Formula & Symmetry & Case & Method & Remark & Result \\
\hline
CO on the (10$\bar{1}$1) surface of ruthenium & - & - & RPBE//rev-vdW-DF2 & the same calculation in rev-vdW-DF2 missed its lab check on binding energies & harmonic free energy of adsorption at 10 Pa (200 °C) -0.48 eV; harmonic free energy of adsorption at 10 Pa (300 °C) -0.24 eV; harmonic free energy of adsorption at 10 Pa (400 °C) -0.01 eV \\
Y$_3$Ag$_3$Ga$_8$ & Immm & r2SCAN structure, axes a < b < c & HSE06 + Boltzmann transport with a constant relaxation time & the same calculation in r2SCAN missed its lab check on Hall coefficients for a constant mean free path & ordinary weak-field Hall coefficient at 295 K (negative if electron-like) (field along a) -14.3 ×10⁻¹⁰ m³/C; ordinary weak-field Hall coefficient at 295 K (negative if electron-like) (field along b) -5.86 ×10⁻¹⁰ m³/C; ordinary weak-field Hall coefficient at 295 K (negative if electron-like) (field along c) -18.2 ×10⁻¹⁰ m³/C; ordinary weak-field Hall coefficient at 295 K (negative if electron-like) (averaged over directions) -12.8 ×10⁻¹⁰ m³/C \\
NiSi(010) (clean surface, Pnma indexing, b = shortest axis) & - & surface Si atom (bonded to 4 Ni and Si, and to I of the adsorbate; 0.1 Å above the adsorbate-free surface's top heavy atom) beside reacted HI (split into I (on Si) and H (on Si)), coverage 0.89 per nm² & RPBE ΔSCF on r²SCAN+rVV10 geometries & its lab check passed, but had no case like this; the thin slab distorts; the surface is metastable, as it has a lower form; other products may be lower & core-level Si 2p3/2 binding energy (from the Fermi level, calibrated to one measured line) 99.70 eV; core-level Si 2p3/2 binding-energy shift (relative to the substrate's own line) 0.03 eV \\
isolated Ni⁰–Lu⁰ atom pair & - & lowest electronic state found, relative to the separate atoms & scalar-relativistic MP2 & not checked against measurements; far from CCSD(T), as second order isn't enough & interaction energy (1.3 Å apart) 22.71 eV; interaction energy (1.4 Å apart) 11.13 eV; interaction energy (1.5 Å apart) 4.192 eV; interaction energy (1.6 Å apart) 0.077 eV; interaction energy (1.8 Å apart) -3.707 eV; interaction energy (2 Å apart) -5.003 eV \\
amorphous multicomponent oxide with In, Ga and Zn cations in a mole ratio of 2:2:1 & - & O atom (bonded to 3 In; 3.83 Å from the defect) at interstitial H (charge -1; as H on metal; nearest metals In at 1.9 Å, In at 2.0 Å, Ga at 2.6 Å, Ga at 3.1 Å and In at 3.1 Å) & r²SCAN & such values missed their lab check; a learned potential made the glass; usually not the lowest form at this charge & quadrupole coupling C_Q of ¹⁷O 3.46 MHz; field-gradient asymmetry η 0.18 \\
amorphous multicomponent oxide with In, Ga and Zn cations in a mole ratio of 3:1:1 & - & In atom (neighbours O at 2.08, 2.10, 2.11, 2.16, 2.29 and 2.58 Å; nearest metal Zn at 2.92 Å; 4.84 Å from the defect) at an O vacancy (charge +1; the missing O was bonded to 3 In; nearest metals In at 1.9 Å, In at 2.1 Å, In at 2.7 Å, Zn at 3.2 Å and In at 3.6 Å) & LAK on r²SCAN geometries & a learned potential made the glass; this form is never the stable one in HSE06 & net s spin on the atom (in its PAW sphere) 0.001 electrons; net p spin on the atom (in its PAW sphere) 0.002 electrons; net d spin on the atom (in its PAW sphere) 0.001 electrons \\
amorphous multicomponent oxide with In, Ga and Zn cations in a mole ratio of 3:1:2 & - & In atom (with a share of the trapped electrons; neighbours O at 2.11, 2.15, 2.16, 2.28 and 2.41 Å; nearest metal In at 2.98 Å; 2.26 Å from the defect) at an O vacancy holding one H (charge -1; as H on metal; the missing O was bonded to 4 In; nearest metals In at 1.9 Å, In at 2.0 Å, In at 2.3 Å, In at 2.3 Å and Ga at 3.5 Å) & HSE06 on r²SCAN geometries & such values missed their lab check, which had only other elements; a learned potential made the glass; metals trap two of the electrons, and in HSE06 such forms are almost never as stable as charge +1 & quadrupole coupling C_Q of ¹¹⁵In 275 MHz; field-gradient asymmetry η 0.28 \\
e + Mo(CO)$_2$ → CO + Mo(CO)+ + 2e (dissociative ionization, gas phase) & - & - & ωB97M-V//ωB97X-D3(BJ) & not checked against measurements; a ground state's spin is unsure & thermochemical threshold energy at 0 K 7.72 eV \\
gaseous RhCp(NMe3)⁺ & - & doublet, cation of: (cyclopentadienyl)(trimethylamine)rhodium & ωB97X-D3(BJ) & - & zero-point energy 5.682 eV \\
amorphous SiO$_2$ surface with an OH density of 4.1 nm⁻² & - & reaction [C6H4N3]* + Hf(NMe2)4 → NMe2* + [C6H4N3]Hf(NMe2)3 (Hf(NMe2)4 = tetrakis(dimethylamido)hafnium) at a full inhibitor layer of benzotriazole (bound by benzotriazole + OH* → C6H4N3* + H2O; 2.1 per nm²), less one molecule per cell,, 1.45 nm² cell, gas at 10 Pa & transition-state theory on r²SCAN+rVV10 & not checked against measurements; one patch of a glass that a learned potential made; the reference layer relaxed to a lower form; the slab has a lower form; with estimated vibrations & Arrhenius activation energy of desorption of the gaseous product (250 °C) 1.38 eV; log10 of the prefactor of desorption of the gaseous product in s⁻¹ (250 °C) 19.6; log10 of the rate constant of desorption of the gaseous product in s⁻¹ (250 °C) 6.4 \\
CH$_2$NC* fragmentation step giving CH$_2$* + CN* on a CoAl(110) slab with an Al/Co mixed termination & - & - & harmonic transition-state theory on optB88-vdW//rev-vdW-DF2 & the same calculation in rev-vdW-DF2 missed its lab check on barriers; the program warned about an electronic state; the barrier may be far too high, as the path may not begin at the reactant's lowest pose & log10 of the forward rate constant in s⁻¹ (200 °C) 5.2; log10 of the forward rate constant in s⁻¹ (300 °C) 6.4; log10 of the forward rate constant in s⁻¹ (400 °C) 7.3; log10 of the backward rate constant in s⁻¹ (300 °C, per site at unit coverages) 2.8 \\
MoSi2(10-11) surface reaction SiF2I2* → SiFI2* + F* (hexagonal crystal structure, Si-terminated slab) & - & - & harmonic transition-state theory on rev-vdW-DF2 & this method missed its lab check on barriers & log10 of the forward rate constant in s⁻¹ (200 °C) 3.9; log10 of the forward rate constant in s⁻¹ (300 °C) 5.4; log10 of the forward rate constant in s⁻¹ (400 °C) 6.4; log10 of the reaction probability per collision from the gas (300 °C) -7.3 \\